Formula, Symmetry, Case, Method, Remark, Result
Cu2O, Pn-3m, "N on O's site, net spin 2 μB at charge +1 and 1 μB at charge 0", HSE06, "such barriers missed their lab check, and real ones can be far lower", classical capture barrier from the configuration-coordinate curves (hole capture at charge 0) 0.01 eV; Marcus capture barrier (hole capture at charge 0) 0.01 eV
non-crystalline In–Ga–Zn oxide with [In]:[Ga]:[Zn] = 4:1:1, -, "O atom (bonded to 2 In, 1 Ga and 1 Zn; 3.49 Å from the defect) at an O vacancy holding one H (charge -1; as H on metal; the missing O was bonded to 2 In, 1 Ga and 1 Zn; nearest metals In at 1.7 Å, Ga at 1.8 Å, Zn at 2.3 Å, In at 2.5 Å and Zn at 3.8 Å)", r2SCAN, "not checked against measurements; a learned potential made the glass; metals trap two of the electrons, and in HSE06 such forms are almost never as stable as charge +1; without the cell's charged background, about 0.2 eV higher per unit of positive charge; with the core hole its sign may differ", initial-state O 1s binding-energy shift (relative to its element's mean in the defect-free film) 0.27 eV; initial-state O 1s binding-energy shift (relative to the same atom without the defect) 0.10 eV
"amorphous Si₄₆N₃₂C₂₆H₂₈ (SiCN:H, [H] = 21 at.%)", -, "reaction Si-H + HCl → Si-Cl + H2 of one molecule with one Si-H bond, at one 1.49 Å bond picked for a low transition state and for a low product, with the attacked Si bonded to 1 H, 2 N and 1 C, and the leaving H to 1 Si", r2SCAN+rVV10, not checked against measurements; the glass is a bond-switching model; this glass's gap and easiest reactions may be those of defects, energy of the molecule beside the bond before it reacts (relative to the free gas and the empty glass) -0.25 eV
gaseous CuH(hfac)(OH), -, hfac: hexafluoroacetylacetonate, ωB97X-D3(BJ), "a species has a lower, rearranged form", dipole moment 1.94 D
"surface reaction SiH₂Cl₂* → SiHCl₂* + H* over PtSi(011), Si-terminated, axes b < a < c, with a preadsorbed Si density of 15.8 per nm²", -, in-plane cell area 1.58 nm², r2SCAN+rVV10//rev-vdW-DF2, the same calculation in rev-vdW-DF2 missed its lab check on clean surfaces' barriers; the search may have missed a lower arrangement of the layer; it binds differently on the clean surface, "energy of the transition state less that on the clean surface, both relative to the gas 0.34 eV"
Al2O3 on GaN(0001), -, Ga atom (bonded to 3 N at 1.86 to 1.88 Å; 2.0 Å from the defect's centre; 4.1 Å into the GaN from the interface at the Ga face (0001) of GaN) at interstitial H (charge +1; 2.2 Å into the GaN from the interface at the Ga face (0001) of GaN) in a stack, PBEsol ΔSCF on HSE06 geometries, atoms' shifts narrowly missed their lab check; one small model of the interface; the glass has partly ordered, core-level Ga 2p binding-energy shift (relative to the same atom without the defect) 1.09 eV; initial-state part of the Ga 2p shift (relative to the same atom without the defect) 1.23 eV; final-state (screening) part of the Ga 2p shift (relative to the same atom without the defect) -0.14 eV
hydroxylated β-Ga₂O₃(010) with 5.8 terminal and 5.8 bridging OH/nm², -, "reaction O-Sn(tBu)(NMe2)2* + H2O → O-Sn(tBu)(NMe2)(OH)* + HNMe2 (co-reactant's ligand exchange; following O-H* + Sn(tBu)(NMe2)3 → O-Sn(tBu)(NMe2)2* + HNMe2; the grafted Sn is bonded to one O and one OH of the surface), A = 1.37 nm² per surface cell", rev-vdW-DF2//r2SCAN+rVV10, not checked against measurements, "adsorption energy before reaction (negative if bound) -0.68 eV; reaction energy (from the separated reactants to the separated products) 0.11 eV; reaction energy (from the separated reactants to the separated products, at the best site found) -0.53 eV; reaction energy (from the separated reactants to the adsorbed products, before desorption) -0.14 eV; desorption energy of the gaseous product 0.26 eV"
a-GaZnO (Ga:Zn = 2:1), -, "O atom (bonded to 2 Ga and 1 Zn at 1.83 to 1.95 Å) (the 3rd highest in coupling of 4 such), quenched structure 6, no defects", r2SCAN, such values missed their lab check; a learned potential made the glass, quadrupole coupling C_Q of ¹⁷O 5.27 MHz; field-gradient asymmetry η 0.62
BiSbTe₃, P2/m, "point defect Oᵢ, atomically ordered alloy", HSE06, a lower state may be missing; a further charge may be stable; a charge may not be stable; this method missed its lab check, highest stable charge 0.00 e; lowest stable charge -2 e
aqueous reaction with reactants S(O)₂(OH)(OOH) and SiH₃(GeH₃) and products H₂SO₄ and GeH₂(OH)(SiH₃), -, "undissociated solutes at 1 mol L⁻¹ in pure water, no explicit solvent molecules", r2SCAN-D4/SMD//B3LYP-D4, checked against only a few measurements, Gibbs energy of reaction at 25 °C -360.9 kJ/mol
zinc-blende SiGe, F4̄3m, "point defect Cr(Si), an ordered alloy, charge -1, spin 3/2, about C3v symmetry, nucleus: Si with 4 Ge at 2.37 to 2.40 Å, 4.07 Å from the atom with the most spin, mean of 3 alike", DD-PBE0 on HSE06 geometries, may be spin-contaminated; the isotropic part lacks core polarization, isotropic ²⁹Si hyperfine coupling a -14.5 MHz; axial ²⁹Si hyperfine coupling b (A∥ = a + 2b) -0.87 MHz
a single Al adatom on monolayer 1T-ZrS2, -, -, PBEsol, the same calculation in r2SCAN+rVV10 missed its lab check on metal adatoms, adsorption energy from the free atom (negative if bound) -3.162 eV
"fluorinated anatase TiO2(101), with 5.2 terminal F and 5.2 bridging F per nm², after adsorbing 0.9 HF per nm²", -, "reaction HF(g) → HF(surface, split or whole), surface area of 1.16 nm² per cell", HSE06//r2SCAN+rVV10, not checked against measurements, mean reaction energy (from zero up to this coverage) -0.06 eV
second transition state in the aqueous cleavage of the Si-O bond of Si(CH3)2(OH)-OSi(OH)3 (a cluster model of a low-k organosilicate) by HF2⁻ with NH4⁺, -, "3 further explicit waters, etchant at 1 mol/L, its parts already together, associative path; at this point: Si-O breaks and H transfer", B3LYP-D4/C-PCM, -, Si-O distance (bond to the leaving group) 2.062 Å; magnitude of the imaginary frequency 630 cm-1
cassiterite (stannic oxide), -, "(In(Sn) + In(Sn)) complex, charge +1, spin 3/2, about C1 symmetry, nucleus: O with 2 Sn at 2.16 to 2.17 Å and 1 In at 2.29 Å, 2.93 Å from the atom with the most spin", r2SCAN on HSE06 geometries, "a lower, rearranged state exists; a state with opposed spins is lower; the ground state is unsure", quadrupole coupling eQVzz/h of ¹⁷O -9.22 MHz; net spin on the atom (in its Voronoi cell) 0.701 electrons
Ge–N bond cleavage in GeF₃-NH₂ (a cluster model of the oxidized germanium nitride surface) by F⁻ in aqueous solution, -, "associative pathway, 3 additional explicit waters, etchant concentration 1 mol/L", r2SCAN-D4/SMD//B3LYP-D4, this method missed its lab check, "Gibbs energy of the reactant complex relative to the separated reactants (25 °C) 22.6 kJ/mol; Gibbs energy of the first intermediate relative to the separated reactants (adduct, 25 °C) -23.1 kJ/mol; Gibbs energy of the second transition state relative to the separated reactants (2 H transfers, 25 °C) -12.0 kJ/mol; Gibbs energy of the second intermediate relative to the separated reactants (adduct, 25 °C) -43.1 kJ/mol; Gibbs energy of the third transition state relative to the separated reactants (2 H transfers, 25 °C) -42.3 kJ/mol; Gibbs energy of the third intermediate relative to the separated reactants (adduct, 25 °C) -58.1 kJ/mol"